{"compound": "β-gallium oxide", "space_group": "C2/m", "system": "complex of a Hf-on-Ga substitution and a Zn-on-Ga substitution (Hf_{Ga}–Zn_{Ga}), charge +1, spin 1/2, on the Ga site with 4 O at a mean 1.84 Å and the Ga site with 6 O at a mean 2.00 Å, about C1 symmetry, nucleus: Ga with 4 O at 1.82 to 1.87 Å, 3.19 Å from the atom with the most spin", "method": "HSE", "remark": "the isotropic part lacks core polarization", "isotropic ⁶⁹Ga hyperfine coupling a [MHz]": -28.8, "axial ⁶⁹Ga hyperfine coupling b (A∥ = a + 2b) [MHz]": 0.60}
{"compound": "rearranged form of amorphous InGaZnO4 with OH, then modified (added HCl: 1.7 per nm²)", "system": "recoil ejection of Cl from the surface, kick along the outward normal to the Cl atom, which has 1 Cl-Ga bond to the surface and is outermost, 1.16 nm² cell at 0 K", "method": "RPBE on r2SCAN geometries", "remark": "not checked against measurements; a learned potential made the glass", "frozen-atom removal energy (to take neutral Cl far away with every atom frozen) [eV]": 4.16}
{"compound": "gas-phase dissociative ionization e⁻ + TeCl(OtBu) → TeCl + OtBu⁺ (rearranged) + 2 e⁻", "method": "B2GP-PLYP-D3(BJ)//ωB97X-D3(BJ)", "remark": "not checked against measurements", "thermochemical threshold energy at 0 K [eV]": 8.20}
{"compound": "hafnon (hafnium silicate)", "system": "vanadium-on-Hf substitution, charge 0, spin 1/2, about D2d symmetry, nucleus: O with 1 Si at 1.63 Å and 2 Hf at 2.12 to 2.26 Å, 4.33 Å from the atom with the most spin, mean of 8 alike", "method": "r2SCAN on HSE06 geometries", "remark": "the sign means little, as η is near 1", "quadrupole coupling eQVzz/h of ¹⁷O [MHz]": -2.71}
{"compound": "non-crystalline In-Ga oxide of metal composition In:Ga = 1:2", "system": "H atom (neighbours Ga at 1.55 Å (which has 4 O); nearest O at 2.75 and 2.82 Å; H at 2.13 Å) at an O vacancy holding two H (charge +2; as one H on metal and a hydroxyl; the missing O was bonded to 2 In and 1 Ga; nearest metals Ga at 1.9 Å, In at 2.7 Å, Ga at 3.0 Å, Ga at 3.2 Å and In at 3.4 Å)", "method": "HSE06 on r2SCAN geometries", "remark": "such values missed their lab check, which had only other elements; a learned potential made the glass", "quadrupole coupling C_Q of ²H [MHz]": 0.075, "field-gradient asymmetry η": 0.04}
{"compound": "CH3CHOH(ads) on CO-precovered Mo(110) with a CO areal density of 10.7 × 10^14 cm⁻²", "system": "1.12 nm² cell", "method": "r2SCAN+rVV10//rev-vdW-DF2", "remark": "the same calculation in rev-vdW-DF2 missed its lab check on clean surfaces; includes a transfer of charge that depends on the cell, and is probably overstated", "formation energy (against CH4(g), H2O(g) and H2(g)) [eV]": 1.86}
{"compound": "gaseous VCpF", "system": "name: (cyclopentadienyl)fluorovanadium", "method": "ωB97M-V//ωB97X-D3(BJ)", "remark": "not checked against measurements; a ground state's spin is unsure; the ion is at best metastable", "anion vertical detachment energy [eV]": 0.21}
{"compound": "Be,O-codoped wurtzite Al0.75Sc0.25N with 2.08% of the cation sites occupied by Be and 2.08% of the anion sites by O", "system": "stress-free, one quasi-random Al35Sc12BeN47O cell, uniform polarization reversal through the layered hexagonal structure", "method": "GGA-PBEsol", "remark": "the same calculation in r2SCAN+rVV10 missed its lab check; real films switch at far lower fields", "intrinsic coercive field from the path's steepest slope (forward) [MV/cm]": 13.4, "intrinsic coercive field from the path's steepest slope (backward) [MV/cm]": 12.9}
{"compound": "gallium nitride (GaN)", "system": "complex of a Li-on-Ga substitution and a Si-on-Ga substitution (Li_{Ga}–Si_{Ga}), in its lowest form at each charge", "method": "DD-r2SCAN", "remark": "not checked against measurements", "transition level above valence band (0/-1) [eV]": 1.09, "pressure coefficient of the transition level's height above the valence band (0/-1) [meV/GPa]": -9, "pressure coefficient of the transition level's depth below the conduction band (0/-1) [meV/GPa]": 47}
{"compound": "amorphous 1:3:2 indium-gallium-zinc oxide", "system": "O atom (bonded to 1 Ga and 3 Zn; to 2 Ga and 1 Zn without the defect; 3.41 Å from the defect) at interstitial H (charge +1; as a hydroxyl; nearest metals Ga at 2.3 Å, Zn at 2.4 Å, Zn at 2.4 Å, Ga at 2.7 Å and Zn at 2.7 Å)", "method": "LAK on r2SCAN geometries", "remark": "such values missed their lab check; a learned potential made the glass; the sign means little, as η is near 1", "quadrupole coupling C_Q of ¹⁷O [MHz]": 1.94}
{"compound": "F on O's site in amorphous Ga-Zn oxide (Ga:Zn = 1:1)", "system": "at an O site originally bonded to Ga at 1.85 Å, Ga at 1.86 Å, Ga at 1.87 Å, Fermi level at the conduction band minimum, against ½F2 and ½O2", "method": "HSE", "remark": "a learned potential made the glass; not checked against measurements; one site in one model", "formation energy (charge +1) [eV]": 0.12}
{"compound": "SiH2I2(g) + Si(CH3)3(N(CH3)2)(g) → SiH2IN(CH3)2(g) + SiI(CH3)3(g)", "method": "PBE0-D3(BJ)//ωB97X-D3(BJ)", "remark": "not checked against measurements", "activation enthalpy at 298 K (from separated reactants, singlet path) [kJ/mol]": 82.4}
{"compound": "anatase TiO2(001) surface hydroxylated with 4.7 singly coordinated (terminal) OH per nm²", "system": "reaction O-H* + ZrCl4 → O-ZrCl3* + HCl (first ligand exchange), 1.28 nm² cell", "method": "transition-state theory on rev-vdW-DF2//r2SCAN+rVV10", "remark": "r2SCAN+rVV10 missed its lab check on barriers", "log10 of the rate of crossing the barrier in s⁻¹ (from the gas at 1 Torr, per free site, 200 °C)": 4.1, "log10 of the rate of crossing the barrier in s⁻¹ (from the gas at 1 Torr, per free site, 300 °C)": 3.4, "log10 of the rate of crossing the barrier in s⁻¹ (from the gas at 1 Torr, per free site, 400 °C)": 3.0, "log10 of the rate constant of crossing the barrier in s⁻¹ (from the adsorbed state, 100 °C)": 5.0, "log10 of the rate constant of crossing the barrier in s⁻¹ (from the adsorbed state, 200 °C)": 6.6, "log10 of the rate constant of crossing the barrier in s⁻¹ (from the adsorbed state, 300 °C)": 7.7}
{"compound": "Ge–O bond cleavage in Ge(OH)3-OSiH3 (a cluster model of SiGe oxide) by aqueous OH⁻", "system": "6 further explicit waters, etchant at 1 mol/L, an alternative to the lowest path found, associative path", "method": "r2SCAN-D4/SMD//B3LYP-D4", "remark": "this method missed its lab check", "Gibbs energy barrier at 25 °C (largest rise from the reactants or any minimum reached first) [kJ/mol]": 29.8}
{"compound": "indium phosphide (InP)", "system": "C at an interstitial site (C_{i}), neutral, 2 unpaired electrons, 1e20 defects/cm³", "method": "r2SCAN + T-matrix and Boltzmann transport", "remark": "this method missed its lab check; leaves out scattering by the defect's spin or reorientation; rough, as an atom is too loosely held to be harmonic", "mean phonon-defect scattering rate (0.5 THz) [ns⁻¹]": 0.11, "mean phonon-defect scattering rate (1 THz) [ns⁻¹]": 3.6, "mean phonon-defect scattering rate (1.5 THz) [ns⁻¹]": 59, "mean phonon-defect scattering rate (2 THz) [ns⁻¹]": 46, "mean phonon-defect scattering rate (3 THz) [ns⁻¹]": 40}
{"compound": "the gas-phase dissociative ionization e⁻ + SbMe2(OSiMe3) → SbMe2 + OSiMe3⁺ (rearranged) + 2 e⁻", "method": "B2GP-PLYP-D3(BJ)//ωB97X-D3(BJ)", "remark": "not checked against measurements", "thermochemical threshold energy at 0 K [eV]": 9.71}